First-principles data

Crystal & Space group & Method & Result \\
\hline
orthorhombic Ga2SSe2 & Imm2, No. 44 & r2SCAN+rVV10 & lowest optical phonon frequency at Γ 83 cm^-1; highest phonon frequency at Γ with the non-analytical term correction 424 cm^-1; average polar-mode frequency ⟨ω⟩ 145 cm^-1 \\
Na3LiTi2O6 & C2/c & HSE06, of the electrons alone, at long wavelengths & optical anisotropy Δn 0.292; refractive index (RI) 1.930 \\